Simulation summary

Q: What does r2SCAN+rVV10 give for BaCu2GeSe4 (I222, no. 23)?
A: The 4p-projected electron count per Ge site in the occupied bands is 2.3, the 4p-projected electron count per Se site in the occupied bands is 4.8 and the VBM-referenced center of mass of the occupied Se 4p partial DOS is -3.56 eV.

Q: What does DFT (r2SCAN) give for V2S3 (P-1, no. 2)?
A: The largest on-site spin moment (sphere-integrated) is 1.75 μ_B.